Ga5N2PAs2 (R3m), (11-20) surface, 3.6 Å film / PBEsol / surface energy 0.28 J/m²
In₈P₄As₃Sb (No. 8) / TM / calculated gap between filled and empty levels 0.029 eV
Ag₂HgGeSe₄(100) surface (No. 121), 8.8 Å film / optPBE-vdW (remark: doubtful: it includes the strain energy of another functional's geometry) / surface energy 0.48 J/m²
MnPt3Cu (Cmcm), (001) surface, 7.7 Å film / HSE06 (remark: not the ground state; doubtful: it includes the strain energy of another functional's geometry) / surface energy 1.85 J/m²
D022 WNi₃ / MEAM (force field) (remark: without LO-TO splitting) / highest zone-center phonon frequency 318 cm⁻¹
ordered Hf₀.₅Zr₀.₅Ga(110) surface (No. 109), 4.1 Å film / LDA / density of states within about 0.2 eV of the Fermi level 1.127 states/eV per atom
InSnBr3 (R3c), Pb substituting for In, 1 in 6 / PBEsol / substitution energy 0.86 eV
TaPt (Cmcm) / MACE-MPA-0 (machine-learned potential) / volume 16.8 Å³ per atom
Rb₂Mn₃S₄ (No. 12), neutral Mn self-interstitial, 36-atom cell, from the pure elements / SevenNet-l3i5 (machine-learned potential) (remark: not the ground state) / formation energy 0.67 eV
W₃RuIr₂(101) surface (No. 123), 5.4 Å film / PBEsol / work function 4.70 eV
CsO₂Cl(100) surface (No. 63), 12.9 Å film / PBEsol / ionization potential 4.68 eV
Fe₃AlGe (No. 166) / PBEsol / lattice constant a 4.983 Å / lattice constant c 17.86 Å / density 6.932 g/cm³ / mean distance to the nearest neighbour 2.444 Å / shortest distance between two atoms 2.432 Å
SrAu2Cu (R-3m), (10-10) surface, 10.2 Å film / PET-OMat-S (machine-learned potential) / surface energy 0.79 J/m²
Co₇Ga (No. 225), neutral Co vacancy (next to 10 Co and 2 Ga), 32-atom cell / PBEsol / density of states within about 0.4 eV of the Fermi level 1.369 states/eV per atom / spin polarisation near the Fermi level -57.30 % / net spin moment of the cell 38.53 μB / largest spin moment on one atom 1.601 μB
Y₅Bi₄Se(100) surface (No. 87), 14.5 Å film / HSE06 / density of states within about 0.2 eV of the Fermi level 0.208 states/eV per atom
BaCu₂Sb₂ (No. 129), neutral Ba vacancy, 30-atom cell / r²SCAN / density of states within about 0.4 eV of the Fermi level 0.375 states/eV per atom
2H-BaNiO₃ (No. 194), Ge-on-O substitution, 1 in 18 / PBEsol / substitution energy 2.70 eV
Mn₂Cl₂BrI (No. 8), Cu-on-Mn substitution (next to 3 Br and 3 Cl), 1 in 8 / r²SCAN+rVV10 (remark: doubtful) / substitution energy 2.71 eV
MoPd₂Au₂(101̄0) surface (No. 164), 9.7 Å film / LDA / work function 5.17 eV
RuSbP (No. 31) / SevenNet-0 (machine-learned potential) / shear modulus (Hill average) 33.35 GPa / Young's modulus (Hill average) 91.23 GPa / Poisson's ratio (Hill average) 0.368 / longitudinal speed of sound in a polycrystal 4.565 km/s / transverse speed of sound in a polycrystal 2.087 km/s / elastic Debye temperature 265.5 K
ordered WSe₀.₅Te₁.₅, neutral Te on the Se site in a sheet, 36-atom cell / N12 (remark: doubtful) / work function 4.01 eV
YGe₃(100) surface (No. 63), 4.0 Å film / r²SCAN / mean distance to the nearest neighbour 2.531 Å / distance between the film's outermost nuclei 6.248 Å / shortest distance between two atoms 2.410 Å
YbNi₂Ge₂(100) surface (No. 139), 6.0 Å film / rev-vdW-DF2 / work function 4.14 eV
A15 Mo₃Ge (No. 223), W-on-Mo substitution, 16.7% W / r²SCAN / lattice constant a 4.939 Å / mean distance from the doped site to its 14 nearest neighbours 2.869 Å / change in volume per atom 0.274 %